Q: What does HISS give for Mo7Cu (space group P4/mmm)?
A: The calculated band gap is 0.00 eV.

Q: What does DFT-r2SCAN give for AlInAsSb (space group Pmm2, No. 25) (pressure: 1 GPa)?
A: The lattice constant a is 4.281 Å, the lattice constant b is 4.329 Å, the lattice constant c is 6.100 Å, the density is 4.973 g/cm³, the mean distance to the nearest neighbour is 2.575 Å and the shortest distance from Al to its first shell of neighbours is 2.504 Å.

Task: estimate the DFT-PBEsol result for Cs2TeI4Cl2 (space group I4/mmm).
Answer: mean electronic relative permittivity 4.986 and long-wavelength refractive index (mean over directions) 2.233

Task: estimate the revM06 result for BeCdZn2Se4 (space group R3m).
Answer: calculated band gap 3.69 eV

Task: estimate the rVV10 result for GaIn2TeSe2 (space group P3m1, No. 156) (uniaxially strained by -0.8% along [11-20]) (remark: without LO-TO splitting).
Answer: highest zone-center phonon 239 cm⁻¹

Q: What does DFT-PBEsol give for TaCu2 (space group I4/mmm)?
A: The bulk modulus is 184 GPa.

When CsBr (Fm-3m) is measured, a = 7.23 Å (β, rock-salt). When CsBr (CsCl structure, Pm-3m) is measured, the density is 4.456 g/cm³.
Task: estimate the DFT-r2SCAN result for NaCl-type CsBr.
Answer: density 3.607 g/cm³, mean distance to the nearest neighbour 3.659 Å, lattice constant a 7.318 Å and shortest distance from Cs to another atom 3.659 Å

Task: estimate the DFT-r2SCAN result for AlIn4Sb5 (space group I-4, No. 82).
Answer: volume 33.9 Å³ per atom

Q: What does HISS give for ZnSiO3 ilmenite (pressure: 2.5 GPa)?
A: The calculated band gap is 7.32 eV.

Task: estimate the DFT-PBEsol result for LaTeO (space group I4/mmm, No. 139).
Answer: elastic constant C33 109.5 GPa, elastic constant C44 6.60 GPa and Poisson's ratio (Hill average) 0.360

Q: What does DFT-PBEsol give for NaKGe2H6 (space group Pm, No. 6)?
A: The static dielectric constant is 11.1.

Q: What does DFT-HSE06 give for AuAgNa2Te2 (space group P-6m2, No. 187)?
A: The formation energy is -0.62 eV per atom.